We ran rev-vdW-DF2 on BHCl2 adsorbed on Mo(321) (remark: this method missed its lab check; some starts fell apart, so it may be short-lived) and found that its adsorption energy (negative if bound) is -2.51 eV and its formation energy (against HCl(g), BH3(g) and H2(g)) is -4.29 eV.
When RuCp2 adsorbed on Al-terminated RuAl(100) is calculated with optB88-vdW//rev-vdW-DF2 (remark: the same calculation in rev-vdW-DF2 missed its lab check), the adsorption energy (negative if bound) is -0.65 eV and the formation energy (against Ru(s), CH4(g) and H2(g)) is 11.33 eV.
When CoCp(CO)2 adsorbed on bare anatase TiO2(101) (coverage 0.86 per nm², intact) is calculated with ωB97M-V//r2SCAN+rVV10 (remark: not checked against measurements), the adsorption energy (negative if bound) is -1.00 eV.
We ran r2SCAN+rVV10 on SF6/Ti(0001), clean surface (coverage 0.84 per nm², intact) (remark: this method missed its lab check; the slab's magnetism is unchecked; the slab's magnetism is probably much exaggerated; at best metastable, as a reacted form is lower in r2SCAN+rVV10) and found that its adsorption energy (negative if bound) is -0.21 eV.
We ran RPBE-D3//r2SCAN+rVV10 on BCl3 adsorbed on bare InP(110) (coverage 0.68 per nm², intact) (remark: the same calculation in r2SCAN+rVV10 missed its lab check) and found that its adsorption energy (negative if bound) is -1.22 eV.
We ran RPBE-D3//r2SCAN+rVV10 on MeOH adsorbed on Si(100)-(2×1), with one F on each dimer atom (coverage 0.85 per nm², intact) (remark: not checked against measurements) and found that its adsorption energy (negative if bound) is -0.40 eV.
When NH3 on Ru(0001) with every fcc hollow filled by H (coverage 0.99 per nm², intact) is calculated with vdW-DF2 (remark: not checked against measurements), the adsorption energy (negative if bound) is -0.21 eV.
When GeCl4 on amorphous SiO2 with 4.1 OH/nm² (coverage 0.69 per nm², intact) is calculated with r2SCAN+rVV10 (remark: this method missed its lab check; one small patch, and a learned potential made the glass; the surface is metastable, as it has a lower form), the adsorption energy (negative if bound) is -0.63 eV.
We ran RPBE-D3//r2SCAN+rVV10 on clean GaAs(110) with adsorbed OH (coverage 0.74 per nm², intact) (remark: the same calculation in r2SCAN+rVV10 missed its lab check) and found that its adsorption energy (negative if bound) is -2.46 eV.
When the Mo(CO)6 adsorption complex on Si0.5Ge0.5(100)-(2x1) at an hydrogen coverage of one atom per dimer atom (coverage 0.82 per nm², intact) is calculated with RPA@PBEsol//r2SCAN+rVV10 (remark: not checked against measurements; one random arrangement of the alloy), the adsorption energy (negative if bound) is -0.37 eV.
When AlCl3 on the Al/Sc-terminated (111) surface of Al3Sc is calculated with r2SCAN+rVV10//rev-vdW-DF2 (remark: the same calculation in rev-vdW-DF2 missed its lab check), the adsorption energy (negative if bound) is -1.85 eV and the formation energy (against Al(s), HCl(g) and H2(g)) is -4.97 eV.
When atomic F adsorbed on Si-terminated C49-TiSi2(021) (axes a < c < b) is calculated with rev-vdW-DF2 (remark: this method missed its lab check), the adsorption energy (negative if bound) is -5.22 eV and the formation energy (against HF(g) and H2(g)) is -1.33 eV.
When MeNH2 adsorbed on bare Ir(111) (coverage 0.98 per nm², intact) is calculated with r2SCAN+rVV10 (remark: this method missed its lab check), the adsorption energy (negative if bound) is -1.66 eV.
When AlCpI2 adsorbed on Al-terminated Al3Ti(110) is calculated with optB88-vdW//rev-vdW-DF2 (remark: the same calculation in rev-vdW-DF2 missed its lab check; some starts fell apart, so it may be short-lived), the adsorption energy (negative if bound) is -2.41 eV and the formation energy (against Al(s), CH4(g), HI(g) and H2(g)) is 1.27 eV.
We ran RPBE-D3//r2SCAN+rVV10 on N2H4/hydroxylated m-HfO2(-111), OH density 2.3 nm⁻² terminal and 2.3 nm⁻² bridging (coverage 0.76 per nm², intact) (remark: not checked against measurements) and found that its adsorption energy (negative if bound) is -1.53 eV.
We ran RPBE-D3//r2SCAN+rVV10 on atomic H adsorbed on a free sheet of graphene (coverage 0.77 per nm²) (remark: not checked against measurements) and found that its adsorption energy (negative if bound) is -0.81 eV and its adsorption energy (against half a free H2 molecule) is 1.48 eV.